DFT results

Within r²SCAN, YSi2NbO8 (space group #82) is found to have a formation energy of -3.1 eV per atom. Rh3Al (space group #194) was studied in HSE, where its volume equals 13 Å³ per atom. BaMnWO6 (space group #149) (under uniaxial strain of +1% in the [11-20] direction) was studied in PBEsol+U, where its magnetic moment equals 0.3 μB per atom. Within r2SCAN+D3(BJ), Th3Te3H3IBr2 (space group Cm) (remark: doubtful) is found to have a hole mass (harmonic mean over directions) of 0.916 m_e. Within DFT-LDA, KIBr2 (space group #194) is found to have a formation energy of -1.2 eV per atom. BaSrCdAs2 (space group Cmc21) was studied in rev-vdW-DF2 (remark: doubtful: it includes the strain energy of another functional's geometry), where its formation energy equals -1.0 eV per atom. Within optB86b-vdW, Fe2Ga2S5 (space group #164) (under uniaxial strain of -1.2% in the [11-20] direction) (remark: not the ground state) is found to have a magnetic moment of 0.8 μB per atom. Ba2CaNbSe6 (space group #12) was studied in DFT-LDA, where its density of states within about 0.2 eV of the Fermi level equals 0.434 states/eV per atom. Sn2Ge5C (space group R3m) was studied in GFN1-xTB (tight binding), where its volume equals 20 Å³ per atom. Within GGA-PBEsol, ordered Sr0.5Ca0.5Se3 (space group #81) is found to have an elastic Debye temperature of 255.6 K. NbIrPb (space group #216) was studied in GGA-PBEsol, where its volume equals 20 Å³ per atom. Within HSE06+D3(BJ), HfSn2Se6 (space group #12) is found to have a computed smallest direct gap of 1.124 eV. Nb (niobium metal) (space group #70) ((010) biaxial strain, ε = +1.5%) was studied in EAM (force field), where its energy relative to the unstrained cell equals 4.419 meV/atom and its mean in-plane stress, positive in tension equals 2.512 GPa. MgC2 (magnesium acetylide) (space group #136) was studied in B1WC, where its computed smallest direct gap equals 3.929 eV. Mg2CdO3 (space group #71) was studied in GGA-PBEsol, where its computed band gap equals 1.7 eV. Within GGA-PBEsol, Cs4AuI2Cl (space group #10) is found to have a bulk modulus of 11 GPa. MoNbCN (space group #11) (fixed TiNbCN cell) was studied in optB88-vdW, where its density of states within about 0.2 eV of the Fermi level equals 0.431 states/eV per atom. Within DFT-LDA, Ni2Ag3 (space group #166) is found to have a density of states within about 0.2 eV of the Fermi level of 0.867 states/eV per atom, a spin polarisation near the Fermi level of -31.13 % and a largest spin moment on one atom of 0.205 μB. Within SevenNet-l3i5 (machine-learned potential), Ti2Os (space group P-3m1) is found to have a volume of 15 Å³ per atom. Within GGA-PBEsol, Ga2SeI4 (space group #139) is found to have a hole mass (harmonic mean over directions) of 0.427 m_e. Within GGA-PBEsol, RbNaZn2As2 (space group P-3m1) (remark: without LO-TO splitting) is found to have a highest zone-center phonon of 245 cm⁻¹. Ti2CoAl8 (space group #123) was studied in SCAN, where its density of states within about 0.4 eV of the Fermi level equals 0.438 states/eV per atom. Within HISS+SOC, HfTaRh6 (space group P4/mmm) is found to have a density of states within about 0.2 eV of the Fermi level of 0.357 states/eV per atom. KCoTe2 (space group #160) was studied in r²SCAN (remark: doubtful), where its hole mass (harmonic mean over directions) equals 0.564 m_e.